According to TASK, RbBC4N4 (rubidium tetracyanoborate) (I41/a, No. 88) has a calculated largest energy gap near the Fermi level of 7.392 eV and a calculated energy of the lowest unoccupied state relative to the highest occupied state of 7.392 eV.
According to GGA-PBEsol, SrCo2GeP (I4mm) (remark: without LO-TO splitting) has a highest Γ-point phonon frequency of 398 cm-1.
According to GGA-PBEsol, Ti3Si2 (P4/mbm) has an electronic density of states near the Fermi level (within about 0.4 eV) of 0.783 states/eV per atom.
According to PBEsol+DMFT, MnPrSi (P4/nmm, No. 129) has a largest persistent d-electron local moment in the paramagnet of 1.804 μB, a highest instantaneous on-site magnetic moment of the d electrons of 2.559 μB and a quasiparticle mass enhancement factor m*/mb of 3.186.
At the HSE level, a neutral B-on-Fe antisite in FeB2O4 (C2/c, No. 15) (28-atom supercell, elemental reference states) (remark: not the ground state; doubtful: two programs disagree under PBEsol) shows a defect formation energy of 4.05 eV.
According to GGA-PBEsol, a thin (001)-oriented layer of NiWSi (thickness ≈ 10 Å, indices referred to the ordered cell, Co substituted for the outermost W) has an electronic density of states near the Fermi level (within about 0.2 eV) of 0.818 states/eV per atom, a spin polarisation near the Fermi level of -3.43 % and a largest local magnetic moment (spin contribution) of 0.785 μB.
According to GGA-PBEsol, a neutral Sr vacancy in Sr2ScNbO6 (C2/m) (30-atom cell, from the pure elements) has a defect formation energy of 8.99 eV.
At the HSE12 level, a (101) film of Ag2Cu3 (about 8 Å thick, with In for the outermost Ag) shows a calculated electronic band gap of 0.00 eV.
According to HSE, a (110) film of MgSbSe2Br (about 11 Å thick (on the ordered crystal's own axes)) has a calculated direct gap Eg,dir of 2.445 eV.
According to HSE, the (100) surface of ScTaCo2Bi2 (Pmn21) (6.4 Å film) has an EA of 3.78 eV.
At the BLYP level, the (100) CoTi4 surface (I4/m, No. 87) (t_film = 7.0 Å) shows an electronic density of states near the Fermi level (within about 0.2 eV) of 1.290 states/eV per atom.
At the LDA level, a neutral Bi vacancy (site 2 of 2) in Y5SbBi4 (Immm) (30-atom cell, from the pure elements) (remark: doubtful: it includes the strain energy of another functional's geometry) shows a defect formation energy of 3.37 eV.
According to SevenNet-l3i5 (machine-learned potential), SnV4C2Se (P-6m2, No. 187) has a cell volume per atom of 13.1 A^3/atom.
According to HSE06+D3(BJ), Zn2Sn4Cd2O7N (Cm, No. 8) (middle dopant–dopant configuration) (remark: doubtful: it includes the strain energy of another functional's geometry) has a pair interaction energy (negative = attractive) of -0.843 eV.
At the SCAN level, a neutral N-site vacancy (next to 3 Ge) in Zr2Ge3SiN8 (Imm2, No. 44) (28-atom supercell, elemental reference states) (remark: doubtful: it includes the strain energy of another functional's geometry) shows a defect formation energy of 1.48 eV.
At the GGA-PBEsol level, a (111) film of Pd6Zn2B (about 9 Å thick (on the ordered crystal's own axes)) (remark: doubtful) shows an electronic density of states near the Fermi level (within about 0.2 eV) of 0.269 states/eV per atom.